First-principles data

Within r2SCAN meta-GGA, LaScPtSi2 [I-4m2, No. 119] is found to have a computed band gap of 0.0 eV.